DFT results

1. Pt2Sn2Zn3 (space group P6_3/mmc, no. 194), neutral Pt-on-Zn antisite defect (9-fold site), 42-atom host supercell: r2SCAN mean outward shift of the defect site's first shell of neighbours -0.021 Å, largest shift of a host atom 0.168 Å
2. BiCaMg2P (space group P3m1, no. 156), neutral Mg-on-Ca antisite defect, 45-atom cell, chemical potentials of the pure elements: LDA (remark: doubtful: it includes the strain energy of another functional's geometry) formation energy 2.06 eV
3. InPtSr (space group P2_13, no. 198), (0 0 1) slab, t_film = 14.0 Å: HSE06 work function 3.54 eV
4. Mg3Ga (space group P-6m2), neutral H interstitial, 48-atom cell, Mg-rich: PBEsol formation energy 0.07 eV
5. Pt2RhZn3 (space group P4/mmm, no. 123), (1 0 1) slab, t_film = 11.4 Å: r2SCAN work function 4.59 eV
6. HfCl2Br2 (space group P2/c): BEEF-vdW volume 33.6 Å³/atom
7. La2NiO6Ti (space group P2_1/c, no. 14), (0 1 0) slab, t_film = 8.3 Å: r2SCAN+rVV10 largest spin moment on one atom 1.655 μB
8. ordered Zr0.5Ti0.5N (space group C2, no. 5), Sn replacing Ti (site 2 of 3), 1 out of 8: PBEsol density of states within about 0.4 eV of the Fermi level 0.396 states/eV per atom
9. ordered Sc0.2In0.6Ga0.2N (space group Imm2, no. 44), Al replacing In (site 1 of 3), 1 out of 15: r2SCAN+rVV10 substitution energy -2.83 eV
10. In6Al2P7Sb (space group R3m), neutral In vacancy (site 6 of 6), 48-atom cell: r2SCAN mean outward shift of the defect site's first shell of neighbours -0.170 Å, largest shift of a host atom 0.252 Å
11. CuLaMg4 (space group P-62m, no. 189), Sn replacing Mg (next to 2 Cu, 2 La and 8 Mg), 1 out of 24: HSE06 (remark: doubtful) substitution energy -1.22 eV
12. In3Te8Y3Zr (space group R-3m, no. 166), neutral Zr-on-In antisite defect, 30-atom cell, chemical potentials of the pure elements: PBEsol (remark: doubtful) formation energy 0.55 eV
13. As5BGa2In2 (space group I-4m2, no. 119), (1 0 0) slab, t_film = 4.0 Å: optB88-vdW (remark: doubtful: it includes the strain energy of another functional's geometry) surface energy 0.53 J/m2
14. PdSbSr, (11-20)-oriented slab, ≈9-Å-thick layer with the outermost Sb substituted by P, indices in the ordered crystal's lattice basis: MS-PBEl work function 3.19 eV
15. beta-Cl3CrRb, (1 0 0) slab, t_film = 12.0 Å: PBEsol (remark: not the ground state) magnetic moment 0.80 μB/atom
16. Sb4Sc5Se (space group Immm, no. 71), neutral Se-on-Sb antisite defect (site 1 of 2), 30-atom cell, chemical potentials of the pure elements: PET-OMat-S (machine-learned potential) formation energy -1.22 eV
17. Hf3ScTe8 (space group C2/m, no. 12), neutral Sc-on-Hf antisite defect (site 1 of 2), 24-atom host supercell: MS-PBEl (remark: doubtful: a label or description may not fit the structure that was computed) density of states within about 0.4 eV of the Fermi level 0.333 states/eV per atom
18. Co4Rh (space group P-6m2, no. 187): HSE06 (remark: doubtful: the cell isn't fully relaxed) density of states within about 0.4 eV of the Fermi level 0.357 states/eV per atom, spin polarisation near the Fermi level -28.42 %, largest spin moment on one atom 2.312 μB
19. BaIn2Pt (space group Cmcm, no. 63), (1 1 0) slab, t_film = 8.4 Å: PBEsol work function 3.55 eV
20. F8MgO2V2 (space group C2/m, no. 12): r2SCAN+D3(BJ) lattice constant a 8.466 Å, lattice constant b 6.399 Å, lattice constant c 7.506 Å, density 2.845 g/cm³, mean distance to the nearest neighbour 1.752 Å, β of the conventional cell 117.1 °
21. Cu2GaMg3Y3 (space group P-62m, no. 189), (10-10) slab, t_film = 19.3 Å: HSE06 computed band gap 0.00 eV
22. NiPt2Ru3 (space group P3m1, no. 156): HISS density of states within about 0.2 eV of the Fermi level 0.752 states/eV per atom
23. anatase titanium dioxide (space group I4_1/amd, no. 141), Bi replacing Ti, 1 out of 10: r2SCAN substitution energy 8.30 eV
24. NbRu3 (space group P6_3/mmc, no. 194), (0001) slab, t_film = 4.3 Å: HSEsol work function 4.63 eV